Computed values

1. gaseous Sc(Me-amd)3, Me-amd: N,N'-dimethylacetamidinato: PBE0-D3(BJ) closest Sc-N separation between the central atom and its ligands 2.183 Å, d_max(Sc-N), center to ligand 2.194 Å, intrinsic atomic orbital partial charge on the central scandium 1.36 e, central-atom Sc charge from Bader charge analysis 2.10 e
2. gaseous Sc(NH2)3⁺, doublet, cation of: triamidoscandium: ωB97X-D3(BJ) shortest central atom–ligand distance d(Sc–N) 1.923 Å, longest Sc–N distance from the central atom to a ligand 2.042 Å, narrowest N–Sc–N angle 78 °, θ_max(N–Sc–N) 113 °